First-principles data

According to hybrid DFT (HSE06), fluorine at the nitrogen position (FN) in cubic boron nitride has a ZPL (h⁺ capture at q = +1) of 3.86 eV, a structural relaxation energy after a defect of charge +1 captures a hole of 0.40 eV, a mean phonon energy E$_{ph}$ for capture of a hole by the +1 charge state of 116 meV, a Huang–Rhys factor S (lower bound, hole capture, q = +1) of 3.5, a classical NMP hole-capture barrier (initial charge state +1) of 7.41 eV and a photoluminescence peak energy for radiative recombination of a valence-band hole with the defect in charge state +1 of 3.46 eV.
According to PBE0-D3(BJ)//ωB97X-D3(BJ), the gas-phase dissociative ionization e⁻ + AlMe(NEt2) → Al(NEt2)⁺ + CH3 + 2 e⁻ (remark: not checked against measurements) has a thermochemical reaction threshold ΔE(0 K) of 9.21 eV.
At the DFT (r2SCAN) level, Ga migration by the vacancy mechanism in CuAl2 (I4/mcm) (on Al's site, paired with a vacancy of Al) shows a net Bader charge of the Ga atom in the transition state of 0.04 e, a Ga magnetic moment at the saddle point of 0.0 μ_B, a transition-state relaxation volume of 0.0 Å^3, a shortest Ga-Cu interatomic distance at the saddle point of 2.55 Å and a shortest Ga-Al interatomic distance at the saddle point of 2.89 Å.
According to DFT (r2SCAN), layered hexagonal Al$_{0.83}$Sc$_{0.17}$N doped with 4.17 cat% Y, held flat (stress-free, one quasi-random Al38Sc8Y2N48 cell) (remark: not checked against measurements) has an a-axis lattice parameter of 3.391 Å and a lattice parameter c of 4.281 Å.
At the harmonic transition-state theory on rev-vdW-DF2 level, the dissociation of adsorbed AlF$_{2}$I into adsorbed AlFI and F on the Al/Ni-terminated NiAl(110) surface (remark: this method missed its lab check on barriers) shows a lg(k$_{rev}$/s⁻¹) at 300 °C, site-normalised, unit coverages of 12.5 and a base-10 logarithm of the reactive sticking coefficient at 300 °C of 0.0.
According to rev-vdW-DF2, the reaction AlH(Cp)* → AlH* + (Cp)* on Al-terminated RuAl(100) (remark: DFT didn't follow the whole path) has an Al-C bond length in the transition state (breaking bond) of 2.52 Å, an absolute value of the transition-state imaginary frequency, frozen slab of 68 cm-1, a net atomic Bader charges summed over the adsorbate in the transition state of -0.97 e and a zero-point vibrational energy correction to the forward reaction barrier of -0.06 eV.
At the PBE0-D3(BJ)//ωB97X-D3(BJ) level, the reaction W(O)H(g) + e⁻ → WO⁺(g) + H(g) + 2e⁻ (remark: not checked against measurements) shows a thermochemical reaction threshold ΔE(0 K) of 10.60 eV.
According to optB88-vdW//rev-vdW-DF2, surface-bound Mo(PF$_{3}$) on silicon-terminated Mo$_{3}$Si(110) (remark: the same calculation in rev-vdW-DF2 missed its lab check) has a formation energy referenced to solid Mo and gas-phase HF, PH$_{3}$ and H$_{2}$ of -1.77 eV.
According to optB88-vdW//rev-vdW-DF2, the reaction Mo(PF3)6(g) + 12 (CH3)3CNH2(g) → Mo(s) + 12 CH3C(CH2)CH3(g) + 6 N2(g) + 6 PH3(g) + 18 HF(g) (remark: this method missed its lab check, putting depositions too far uphill) has a reaction energy (electronic) of 29.69 eV, a free energy change of the reaction at 200 °C, 1 bar of each gas of 4.58 eV, a free energy change of the reaction at 300 °C, 1 bar of each gas of 0.11 eV and a free energy change of the reaction at 400 °C, 1 bar of each gas of -4.36 eV.
At the CCSD(T)-corrected RPA+rSE//r2SCAN+rVV10 level, acetylacetone (enol) adsorbed on β-Si3N4(0001) with 6.0 OH and 6.0 NH per nm² (coverage 0.67 per nm², intact) (remark: not checked against measurements; the surface is metastable, as it has a lower form) shows a binding energy to the surface (negative if bound) of -0.69 eV.
At the rev-vdW-DF2//r2SCAN+rVV10 level, the removal of one surface atom as SiF(g) on (0001) face of 4H-SiC, each outermost silicon atom capped by one OH, after exchanging 3.1 OH per square nanometer for fluorine (0.98 nm² cell) (remark: not checked against measurements; an upper bound; on the hexagonally stacked one of this polytype's two terraces; the starting surface has a lower form) shows a minimum removal energy over the sites sampled, any ligands coming from the surface of 9.32 eV.
According to r2SCAN molecular dynamics, the Si PKA in SiGe (F$\bar{4}$3m, #216) (bonded to 4 Ge, 144-atom cell at 0 K, kicked about 3° off [110], 38° from pointing at a bonded neighbour, on a line that passes 0.2 Å from the Si atom 3.9 Å ahead, one trajectory after a recoil of 20.6 eV) has a distance of the primary knock-on atom (PKA) from its initial position at 3.81 fs of 0.45 Å, a distance of the primary knock-on atom (PKA) from its initial position at 4.79 fs of 0.56 Å, a distance of the primary knock-on atom (PKA) from its initial position at 7.86 fs of 0.89 Å, a distance of the primary knock-on atom (PKA) from its initial position at 11.23 fs of 1.22 Å, a distance of the primary knock-on atom (PKA) from its initial position at 17.22 fs of 1.74 Å and a distance of the primary knock-on atom (PKA) from its initial position at 24.49 fs of 2.35 Å.
According to hybrid DFT (HSE06), scandium at the hafnium position (ScHf) in monoclinic hafnium oxide (net spin 2 μB at charge +1 and 1 μB at charge 0) (remark: the same atoms are lower as another defect; the host also self-traps holes; from an extrapolated curve; such barriers missed their lab check, and real ones can be far lower) has a classical hole capture barrier at charge 0 from the configuration coordinate diagram of 0.16 eV and a Marcus activation energy for hole capture by the defect in charge state 0 of 0.15 eV.
At the ωB97M-V//ωB97X-D3(BJ) level, the gas-phase fragmentation of VOBr$_{2}$⁺ to O⁺ and neutral VBr$_{2}$ (remark: not checked against measurements; unsure, as CCSD(T) disagrees) shows an energy change on dissociation at 0 K of 9.36 eV.
At the RPBE//r2SCAN+rVV10 level, the etch step (*CH2)SiF2(CH3) + H2O(g) → *CH3 + SiF2(CH3)(OH)(g) (H2O breaking the last Si-C back bond) on single-silanol-terminated (101) surface of α-cristobalite SiO$_{2}$ with a hydroxyl density of 4.9 nm⁻² (1.63 nm² cell) (remark: not checked against measurements) shows a reactant adsorption energy (negative if bound) of -0.32 eV, a reaction energy from separated reactants to separated products of -1.02 eV, a net energy change from separated reactants to separated products at the best site located of -1.06 eV, a ΔE$_{rxn}$ from isolated reactants to adsorbed products (before desorption) of -0.80 eV and a desorption energy E$_{des}$ of the volatile product of -0.21 eV.
According to ωB97M-V//ωB97X-D3(BJ), SiClBrI$_{2}$⁺(g) dissociating from its rearranged geometry to SiClI$_{2}$(g) and Br⁺(g) (remark: not checked against measurements) has an energy change on dissociation at 0 K of 5.99 eV.
At the PBEsol on r2SCAN+rVV10 geometries level, a free-standing (011) film of 8 cation layers cut from polar orthorhombic (Pca21) ZrO2 (polar axis c, with 1 × (Cl⁻ added on the positive face and H⁺ added on the negative face) per 38 Å² cell) (remark: not checked against measurements; rough, as the bare film leaves this phase) shows a HCl adsorption energy per pair of charges placed on the faces, relative to the clean slab (negative if exothermic) of -1.001 eV.
According to LDA on r2SCAN+rVV10 geometries, an unsupported (001) nanosheet comprising 12 cationic layers of orthorhombic Pca21-Hf$_{0.5}$Zr$_{0.5}$O$_{2}$ (polar axis c, Hf and Zr in alternate planes, with 2 H2O taken up on each face and 1 × (H⁺ taken off on the positive face and H⁺ added on the negative face) per 26 Å² cell) (remark: not checked against measurements; rough, as the bare film leaves this phase) has a reaction energy per cell of the bare film taking up H$_{2}$O (negative when exothermic) of -8.852 eV.
According to r2SCAN+rVV10, lone nickel atom on a free-standing one-layer 1H-WSe$_{2}$ membrane with a small pore of two neighbouring missing Se columns (at the transition state for passing through) has a distance of the atom from the monolayer mid-plane of 0.00 Å, an atoms-in-molecules (AIM) charge on Ni of -0.49 e, a Hirshfeld magnetic moment of Ni of 0.33 μ_B, a total spin magnetic moment of 2 μ_B, a d$_{min}$(Ni–W) of 2.23 Å and an energy required to deform the sheet of 2.19 eV.
According to rev-vdW-DF2, adsorbed layer of Cl atoms on Si-terminated Mo$_{5}$Si$_{3}$(110) (1.01 nm² cell) (remark: the surface itself rearranges) has a Φ at 14.9 adsorbates per nm² of 5.72 eV and an average QTAIM (Bader) charge per adsorbate at 14.9 nm⁻² of -0.61 e.
At the ωB97M-V/C-PCM//B3LYP-D4 level, HF$_{2}$⁻-mediated Si–O bond scission in aqueous Si(OH)$_{3}$-OTi(OH)$_{3}$ (a molecular model of titanium silicate) (3 further explicit waters, etchant at 1 mol/L, associative path) (remark: this method missed its lab check; the change with temperature is unreliable; the metal has fewer neighbors than in many solids, so may react far more easily than its film; the metal may hold too few waters; forms with a further bridge, which can be much lower, were left out) shows a log10 of the Eyring rate constant per bond (s⁻¹) at 80 °C and 1 M etchant of 4.6.
At the B3LYP-D4/C-PCM with no outer waters level, [Hf(HO$_{2}$)(O$_{2}$)(OH)$_{3}$(H$_{2}$O)]²⁻ in aqueous solution (distorted pentagonal bipyramidal, singlet, ligand bound by 3 O, protonated at O; ligand, in any protonation state: peroxide) shows a length of the shortest bond between Hf and the ligand's O of 2.075 Å, a longest bond length from Hf to the ligand's O of 2.222 Å, a shortest hafnium–hydroxide bond length of 2.088 Å, a longest Hf–O(hydroxide) bond length of 2.140 Å and a hafnium–water bond length of 2.425 Å.
At the DFT (r2SCAN) level, a Zn atom (bonded to 4 O at 1.90 to 2.03 Å) (the higher in coupling of 2 such) in amorphous In-Ga-Zn oxide (In:Ga:Zn = 1:1:4) (defect-free, quenched sample 3) (remark: such values missed their lab check; a learned potential made the glass) shows a ⁶⁷Zn quadrupolar coupling constant C_Q of 19.5 MHz and a quadrupolar asymmetry of 0.63.
At the r2SCAN+rVV10 with HSE06 band edges + a hydrogenic model with r2SCAN's band mass level, As on O's site in α-SnO (P4/nmm) (in the growth that favours it most, with chemical potentials relative to the elements of -0.2 eV for As and -2.93 eV for O) (remark: an unsure finite-size correction; not converged with the cell's size; not checked against measurements) shows an E$_{form}$ at the VBM (q = 0) of 2.65 eV.